HSE06 on r2SCAN geometries gives a Ga atom (bonded to 4 O at 1.82 to 1.89 Å) in amorphous InGaZnO$_{4}$ quenched at 270 K/ps (defect-free, quenched sample 2) (remark: such values missed their lab check; a learned potential made the glass) a NQCC C_Q for Ga-71 of 15.3 MHz.